Simulation summary

Task: estimate the r²SCAN+rVV10 result for the etch step (*Si)SiCl3 + HF(g) + H2O(g) → *SiH + H2O(g) + SiCl3F(g) (HF breaking the last Si-Si back bond, with H2O as the proton's relay) on Si(111) with one H on each top Si atom (in-plane supercell area: 1.15 nm2) (remark: the saddle covers only a later part of the step).
Answer: interatomic Si-F distance in the activated complex (bond made by the reaction) 1.62 Å, interatomic O-H distance in the activated complex (bond made by the reaction) 1.00 Å, interatomic Si-H distance in the activated complex (bond made by the reaction) 2.14 Å, interatomic F-H distance in the activated complex (bond cleaved by the reaction) 2.56 Å, interatomic O-H distance in the activated complex (bond cleaved by the reaction) 1.07 Å and Si-Si interatomic distance at the saddle point, a bond the reaction breaks 3.11 Å

Task: estimate the r²SCAN+rVV10 result for the etch step (*O)3Si(OH) + HF(g) → (*O)2SiF(OH) + *OH (HF breaking the Si-O back bond) on OH-covered amorphous SiO2 (4.1 nm⁻²) (site with one Si atom initially bonded to four O atoms (1.59, 1.61, 1.64, 1.65 Å), 1.45 nm² surface cell) (remark: one patch of a glass that a learned potential made; one site of one small amorphous model; the surface is metastable, as it has a lower form).
Answer: interatomic Si-F distance in the activated complex (bond made by the reaction) 1.96 Å, interatomic O-H distance in the activated complex (bond made by the reaction) 1.14 Å, interatomic F-H distance in the activated complex (bond cleaved by the reaction) 1.23 Å, interatomic Si-O distance in the activated complex (bond cleaved by the reaction) 1.74 Å and lower bound on ν‡, the imaginary frequency at the saddle point 776 cm^-1